formula & space group & method & elastic shear modulus [GPa] & Young's modulus E [GPa] \\
\hline
CdInBiTe & P2/m & r2SCAN+rVV10 & 11 & 29 \\
Ca2CrTiO6 & P21/c & r2SCAN+U & 110 & 277 \\
Pb$_2$PoS & P6$_3$/mmc & r2SCAN & 21 & 55 \\
Fe$_{11}$CoB$_{24}$ & Cmc2$_1$ & r2SCAN & 242 & 583 \\
CaZnOTe & P6$_3$mc & r2SCAN & 28 & 72 \\
LiCrO2 & Cmc21 & r2SCAN+U & 64 & 165 \\
Ti$_2$Nb$_7$S$_{14}$ & Cmcm & r2SCAN & 67 & 159 \\
Fe4Rh & I4/m & r2SCAN & 77 & 204 \\